{"formula": "O diffusion into the Rh(111) surface", "case": "1.8 oxygen atoms nm⁻², surface to subsurface (depth ≤ 2.15 Å), most stable site in each region", "xc": "rev-vdW-DF2 + harmonic transition-state theory", "log10 of the rate coefficient in 1/s at 200 °C": -23.1, "log10 of the rate coefficient in 1/s at 300 °C": -16.8, "log10 of the rate coefficient in 1/s at 400 °C": -12.4}